Simulation summary

Task: estimate the r²SCAN result for V-doped InGaZnO4 (R3m, 11.1% of In sites substituted, 1.4×10²¹ cm⁻³) (non-SOC calculation, crystal with distinct Ga and Zn layers, ordered array of charge-neutral dopants, local symmetry C_s, undoped lattice constants from r2SCAN) (remark: not checked against measurements; another form is close in energy, and other methods may prefer it; the relaxation didn't fully converge).
Answer: mean energy of the second-lowest majority-spin V d level in the conduction band (above the valence band edge) 4.32 eV, bottom of the second-lowest majority-spin V d level in the conduction band (above the valence band edge) 4.04 eV, top of the second-lowest majority-spin V d level in the conduction band (above the valence band edge) 4.50 eV, filling of the second-lowest majority-spin V d level in the conduction band 0.0 % and share on V of the second-lowest majority-spin V d level in the conduction band 59 %